When Ga2CrMoO6 (space group C2/c, #15) is calculated with r2SCAN+U shifted to the HSE06 gap, the direct absorption onset at α = 1 μm⁻¹ is 3.31 eV, the calculated E_onset − E_g is 0.49 eV, the direct absorption onset at α = 10 μm⁻¹ is 4.28 eV, the direct-transition absorption coefficient α(589 nm) is 0.00 per μm and the photovoltaic efficiency limit of a 0.5 μm film from direct optical transitions is 2.5 %.
We ran r2SCAN shifted to the HSE06 gap on NaAcOSe (space group P4/nmm, #129) and found that its direct absorption onset at α = 1 μm⁻¹ is 3.48 eV, its calculated E_onset − E_g is 0.03 eV, its direct absorption onset at α = 10 μm⁻¹ is 4.04 eV, its direct-transition absorption coefficient α(589 nm) is 0.00 per μm and its photovoltaic efficiency limit of a 0.5 μm film from direct optical transitions is 1.3 %.
When Ce2O3 (space group P-3m1) is calculated with r2SCAN+U shifted to the HSE06 gap, the direct absorption onset at α = 1 μm⁻¹ is 2.99 eV, the calculated E_onset − E_g is 0.04 eV, the direct absorption onset at α = 10 μm⁻¹ is 3.05 eV, the direct-transition absorption coefficient α(589 nm) is 0.00 per μm and the photovoltaic efficiency limit of a 0.5 μm film from direct optical transitions is 4.6 %.
We ran r2SCAN shifted to the HSE06 gap on Ba2Nd2Cu2Ti2O11 (space group P4/mmm, #123) (remark: 4f levels left out) and found that its direct absorption onset at α = 1 μm⁻¹ is 3.35 eV, its calculated E_onset − E_g is 0.65 eV, its direct absorption onset at α = 10 μm⁻¹ is 3.41 eV, its direct-transition absorption coefficient α(589 nm) is 0.00 per μm and its photovoltaic efficiency limit of a 0.5 μm film from direct optical transitions is 1.5 %.
When GdInCl6 (space group C2, #5) is calculated with r2SCAN+rVV10 shifted to the HSE06 gap, the direct absorption onset at α = 1 μm⁻¹ is 5.02 eV, the calculated E_onset − E_g is 0.12 eV, the direct absorption onset at α = 10 μm⁻¹ is 5.27 eV, the direct-transition absorption coefficient α(589 nm) is 0.00 per μm and the photovoltaic efficiency limit of a 0.5 μm film from direct optical transitions is 0.0 %.
When AgGeBO4 (space group I-4) is calculated with r2SCAN shifted to the HSE06 gap, the direct absorption onset at α = 1 μm⁻¹ is 4.47 eV, the calculated E_onset − E_g is 0.85 eV, the direct absorption onset at α = 10 μm⁻¹ is 6.02 eV, the direct-transition absorption coefficient α(589 nm) is 0.00 per μm and the photovoltaic efficiency limit of a 0.5 μm film from direct optical transitions is 0.0 %.
When Na2LiTiF6 (space group P21/c, #14) is calculated with r2SCAN+U shifted to the HSE06 gap, the direct absorption onset at α = 1 μm⁻¹ is 8.02 eV, the calculated E_onset − E_g is 4.68 eV, the direct absorption onset at α = 10 μm⁻¹ is 8.10 eV, the direct-transition absorption coefficient α(589 nm) is 0.00 per μm and the photovoltaic efficiency limit of a 0.5 μm film from direct optical transitions is 0.2 %.
We ran r2SCAN shifted to the HSE06 gap on KYP4O12 (potassium yttrium polyphosphate) (space group P21, #4) and found that its direct absorption onset at α = 1 μm⁻¹ is 8.11 eV, its calculated E_onset − E_g is 0.67 eV, its direct absorption onset at α = 10 μm⁻¹ is 8.67 eV, its direct-transition absorption coefficient α(589 nm) is 0.00 per μm and its photovoltaic efficiency limit of a 0.5 μm film from direct optical transitions is 0.0 %.
When CaMg3Br8 (space group R-3m, #166) is calculated with r2SCAN+rVV10 shifted to the HSE06 gap, the direct absorption onset at α = 1 μm⁻¹ is 5.50 eV, the calculated E_onset − E_g is 0.13 eV, the direct absorption onset at α = 10 μm⁻¹ is 6.35 eV, the direct-transition absorption coefficient α(589 nm) is 0.00 per μm and the photovoltaic efficiency limit of a 0.5 μm film from direct optical transitions is 0.0 %.
We ran r2SCAN shifted to the HSE06 gap on Rb3Pb2PaO6 (space group P-3m1, #164) and found that its direct absorption onset at α = 1 μm⁻¹ is 3.92 eV, its calculated E_onset − E_g is 0.16 eV, its direct absorption onset at α = 10 μm⁻¹ is 3.99 eV, its direct-transition absorption coefficient α(589 nm) is 0.00 per μm and its photovoltaic efficiency limit of a 0.5 μm film from direct optical transitions is 0.1 %.
When Ra2HIO6 (space group Cm, #8) is calculated with r2SCAN shifted to the HSE06 gap, the direct absorption onset at α = 1 μm⁻¹ is 4.80 eV, the calculated E_onset − E_g is 0.70 eV, the direct absorption onset at α = 10 μm⁻¹ is 5.40 eV, the direct-transition absorption coefficient α(589 nm) is 0.00 per μm and the photovoltaic efficiency limit of a 0.5 μm film from direct optical transitions is 0.0 %.
When C12H8IN3 (space group P-1, #2) is calculated with r2SCAN+rVV10 shifted to the HSE06 gap, the direct absorption onset at α = 1 μm⁻¹ is 3.84 eV, the calculated E_onset − E_g is 0.08 eV, the direct absorption onset at α = 10 μm⁻¹ is 4.11 eV, the direct-transition absorption coefficient α(589 nm) is 0.00 per μm and the photovoltaic efficiency limit of a 0.5 μm film from direct optical transitions is 0.2 %.